Computed values

At the SevenNet-0 (machine-learned potential) level, Hf2GaAs3 (P-4m2) shows a lowest zone-centre optic mode frequency (negative when imaginary) of 47.04 1/cm.